Simulation summary

## AgCu4Al3 [P3m1]
HSE06 hybrid DFT results
density of states within about 0.2 eV of the Fermi level: 0.227 states/eV per atom

## Mn2FeB2 [P4/mbm], (101) facet, 9.0 Å film
DFT (PBEsol) results
density of states within about 0.2 eV of the Fermi level: 0.817 states/eV per atom
spin polarisation near the Fermi level: 16.83 %
largest spin moment on one atom: 2.925 μB